Computed values

With PBE (216 sites), we obtain for NV⁻ in 3C-SiC with back Sn a ZFS parameter D of 961.6 MHz, a rhombic zero-field splitting of 52.4 MHz, an isotropic hyperfine coupling of ¹³C at C1 of 75.3 MHz and a ¹³C dipolar hyperfine coupling b at C1 of 22.1 MHz.